crystal & space group & theory & atomic volume [Å3/atom] \\
\hline
MnUBa$_{2}$S$_{4}$O$_{2}$ & I4/mmm, tetragonal & PET-OMat-S (machine-learned potential) & 22.9 \\
Zr2Ni2In & Cmmm & r2SCAN+rVV10 & 17.4 \\
NiRb$_{4}$O$_{4}$ & C2/m, monoclinic & MACE-MPA-0 (machine-learned potential) & 22.4 \\
SnAu$_{2}$In$_{2}$ & P2$_{1}$/m, monoclinic & PET-OMAD-S (machine-learned potential) & 23.9 \\
InIrHf & P$\bar{6}$2m, hexagonal & r2SCAN+SOC & 18.5 \\
Cd$_{8}$SeTe$_{7}$ & Pmm2, orthorhombic & PBEsol & 33.4 \\
Li2Mn3Te4 & Cm & PBEsol & 25.2 \\
WTe$_{3}$ & P2$_{1}$/m, monoclinic & r2SCAN+rVV10 & 25.8 \\